DFT results

With r²SCAN+rVV10, we obtain for the reaction [CH3O3S]* + MoCl5 → Cl* + [CH3O3S]MoCl4 at a full inhibitor layer of methanesulfonic acid (bound by MeSO3H + NH2* → CH3SO3* + NH3; 3.4 per nm²), less one molecule per cell, on amorphous Si3N4 with 4.3 NH2 and 4.3 NH per nm² (1.16 nm² cell) (remark: not checked against measurements; its edge-sharing tetrahedra may be unusually reactive; one patch of a glass that a learned potential made; the slab has a lower form) an adsorbed-product state energy with respect to the isolated reactants of -0.11 eV and an energy of the separated products relative to the separated reactants of 0.41 eV.
Calculations on a F dopant on an O site (F_O) in cubic yttrium oxide (charge -1, atom: Y with 5 O at 2.25 to 2.35 Å and 1 F at 2.32 Å, 2.2 Å from the defect) with HSE06 ΔSCF on r²SCAN geometries (remark: such values missed their lab check, which had only other elements) yield an Y 3d core-level shift relative to the same site in the perfect crystal of -0.58 eV and an Y 3d core-level binding energy shift relative to the average over Y sites in the perfect crystal of -0.60 eV.
With rev-vdW-DF2, we obtain for NiI adsorbed on NiAl(110) exposing both Al and Ni atoms a total net Bader charge summed over the adsorbate atoms of -0.96 e, a ΔΦ upon adsorption (1 adsorbate per 0.94 nm²) of 0.02 eV and a highest-frequency harmonic mode of the adsorbate of 229 cm-1.
Calculations on CH₃CHC/Ir(211) with r²SCAN+rVV10//rev-vdW-DF2 (remark: the same calculation in rev-vdW-DF2 missed its lab check) yield a formation energy relative to CH₄(g) and H₂(g) of 1.89 eV.
Calculations on dissociative electron ionisation of an isolated NbO(NH₂)₂ molecule into NbO(NH₂)⁺, neutral NH₂ and 2 outgoing electrons with B2GP-PLYP-D3(BJ)//ωB97X-D3(BJ) (remark: not checked against measurements) yield a thermodynamic threshold energy at 0 K of 11.29 eV.
With ωB97X-D3(BJ), we obtain for the product complex of the gas-phase ligand exchange Ir(acac)(CO)2 + Zn(C2H5)2 → Ir(C2H5)(CO)2 + Zn(C2H5)(acac) (singlet; acac: acetylacetonate) a d(Ir–O) for the bond broken by the reaction of 2.13 angstrom, a Mayer bond order of the Ir–O bond broken in the reaction of 0.19, a d(Zn–C) for the bond broken by the reaction of 2.91 angstrom, a Mayer bond order of the Zn–C bond broken in the reaction of 0.09, a separation of the iridium and carbon atoms between which the reaction forms a bond of 2.13 angstrom and an Ir-C MBO (bond formed on reaction) of 0.82.
Calculations on interstitial B inside the layer in free-standing monolayer 2H-WS2 with HSE06 hybrid DFT (remark: the same atoms are lower as another defect; such sites, shapes and spins missed their lab check) yield a net magnetic moment from spin at q = -1 of 0.0 μ_B, a nearest-neighbor B–W distance in charge state -1 of 2.09 angstrom and a net atomic charge of B from Bader analysis, charge state -1 of 0.19 e.
Calculations on Sn-doped rutile TiO₂ (1 Sn replacing Ti in 8 formula units) ((110) film at -2% biaxial strain, space group C2/m, the ideal rutile cell's axes a ≤ b) with PBEsol on r²SCAN+rVV10 geometries (remark: not checked against measurements) yield an average BEC of Ti along a of 5.92 e, an avg. Ti Born effective charge (BEC, bb component) of 5.92 e, a mean titanium Born dynamical charge along c of 7.24 e, an average BEC of Sn along a of 4.72 e, an avg. Sn Born effective charge (BEC, bb component) of 4.72 e and a mean tin Born dynamical charge along c of 5.17 e.
With one-shot HSE06 on r²SCAN+rVV10 orbitals and geometries, we obtain for a cubic ZrO₂ (111) slab model (space group P4̄3m, 3 cation layers, no substrate) (bare, held to its symmetry) (remark: not checked against measurements; keeps its phase only while its symmetry is held; the k-mesh can miss a band edge) an electron affinity (E_vac − bulk E_C), higher-E_vac face of 2.51 eV and an electron affinity χ of the lower-E_vac face, referenced to the bulk conduction band minimum of 2.46 eV.
With ωB97X-D3(BJ), we obtain for the gas-phase abstraction Sc(MeCp)3 + H → Sc(cyclo[C(CH2)CHCHCHCH])(MeCp)2 + H2 an entropy of activation at 298 K with respect to the free reactants (doublet channel, 1 bar standard state) of -107.0 J/(mol K) and a ZPVE term in the enthalpy barrier for the doublet channel with respect to infinitely separated reactants of -1.6 kJ/mol.
With transition-state theory on rev-vdW-DF2//r²SCAN+rVV10, we obtain for the reaction SiMe3(NMe2) → SiMe3* + NMe2* (opening one of the surface's Si-O bonds; SiMe3(NMe2) = (dimethylamino)trimethylsilane) on α-cristobalite SiO2(101) with 4.9 OCH3 per nm² (1.63 nm² cell, gas at 10 Pa) (remark: this method missed its lab check on sticking probabilities; a lower path may exist; a lower, reacted state exists; with estimated vibrations) a common logarithm of the forward reaction rate coefficient (per second, from the adsorbed state) at 250 °C of -22.9.
Calculations on the gas-phase dissociative electron attachment e⁻ + Ir(thd)(CO)2 → Ir(CO)2⁻ + thd (thd: 2,2,6,6-tetramethyl-3,5-heptanedionato) with r²SCAN-D4//ωB97X-D3(BJ) (remark: not checked against measurements) yield a thermodynamic threshold energy at 0 K of 2.54 eV.
With r2SCAN meta-GGA, we obtain for an interstitial F atom (Fᵢ) in Pd₂Si (palladium silicide) (P6̄2m) (under 1 bar each of HF and H2, if no compound forms) (remark: not checked against measurements) a log₁₀ solubility of F (F/host atomic ratio) at 100 °C of -24.4, a log₁₀ solubility of F (F/host atomic ratio) at 400 °C of -15.6 and a log₁₀ solubility of F (F/host atomic ratio) at 800 °C of -11.4.
Calculations on the double Shockley-type stacking fault (DSSF) with Zhdanov notation (6,2) on (0001) in SiC (silicon carbide) (P6₃mc) (4H polytype, Zhdanov numbers counted towards the Si face, under 2% compressive biaxial strain in the plane) with LDA on r²SCAN geometries (remark: not checked against measurements) yield a planar fault energy of 39.4 mJ/m².
Calculations on an interstitial Mo atom (Moᵢ) in alpha-quartz germanium dioxide (P3₁21) with r²SCAN with HSE06 band edges (remark: a lower state may be missing; less sure for a partly filled d or f shell; an unsure finite-size correction; the host's gap may be too narrow) yield a (+2/+1) charge transition level above the VBM of 3.33 eV and a (+2/+1) charge transition level below the CBM of 2.15 eV.
With B3LYP-D4/C-PCM, we obtain for the aqueous oxidation of the Si-Si bond of Si(OH)3-SiH3 (a cluster model of silicon) by HO2⁻ (1 further explicit water, etchant at 1 mol/L, multistep oxidation) (remark: this method missed its lab check; with so few waters the separated reactants lie too high, so the etchant seems too reactive) a G(top) − G(bottom) at 25 °C for the two points that set the ωB97M-V barrier of 26.6 kJ/mol.